Computed values

formula & symmetry & system & theory & remark & result \\
\hline
Pd₅SbAs & P4/mmm & (0 0 1) face, terminated by half a plane of As over 2 Pd & r²SCAN & - & γ_surf 0.97 J m-2 \\
AgInP₂O₇ & P2₁/c & (0 0 1) face, terminated by half a plane of O over half a plane of O, P, P, O, O, half a plane of O, half a plane of O, O, Ag, 2 In, Ag, O, 2 O, 2 O, O, O, P, P, P, P, O, O, 2 O, 2 O and O, from the bulk band edges & HSE06 & - & electron affinity χ 6.65 eV \\
Ba₂HfTiO₆ & P4mm & point defect V(O), 1b site (0.5, 0.5, 0.96), under growth conditions most favorable to the defect & r2SCAN with HSE06 band edges & further charges may be stable & formation energy (E_F = E_g/2) -2.59 eV \\
GaAs & - & V(Ga)–Si(As) complex & r²SCAN & Si_As–v_Ga can rearrange into a lower defect; v_Ga can rearrange into a lower defect & association energy (positive means attraction) for Si(As) (q = -1) + V(Ga) (q = -1) ⇌ (Si(As)-V(Ga)) (q = -2) 0.18 eV; association energy (positive means attraction) for Si(As) (q = -1) + V(Ga) (q = -2) ⇌ (Si(As)-V(Ga)) (q = -3) -0.35 eV \\
SrₓBa₁₋ₓNbO₃ (x = 0.5) & Pm3̄m & random-alloy phase & r²SCAN & - & mixing energy 0.7 meV per atom; enthalpic interaction parameter 0.013 eV per shared site; ρ 6.25 g/cm³; unit-cell volume increase over the Vegard value -0.1 % \\
BaAgAsS₃ & C2/m & (0 0 1) face, terminated by Ba over AsS₂ & r2SCAN+rVV10 & - & isotropic surface stress f (tensile positive) 0.1 N/m \\
NiPt₁₋ₓFeₓ (x = 0.25) & P4/mmm & random-alloy phase & r²SCAN & - & mixing energy -29.0 meV per atom; enthalpic interaction parameter -0.309 eV per shared site; total spin moment per atom 0.94 μ_B/atom; ρ 14.29 g/cm³; unit-cell volume increase over the Vegard value 0.9 % \\
TmMoO4F & C2/m & F on O's site, site 4i at 0.26 0 0.45 & r2SCAN with HSE06 band edges & further charges may be stable & E_ZPL (hole capture, initial charge 0) 3.85 eV; lattice reorganization energy λ (h⁺ capture, initial q = 0) 1.27 eV; average phonon energy for hole capture in charge state 0 76 meV; lower bound on the HR factor for hole capture at charge 0 16.7; classical energy barrier for hole capture by multiphonon emission at charge 0 1.31 eV; photoluminescence peak energy for radiative recombination of a valence-band hole with the defect in charge state 0 2.58 eV \\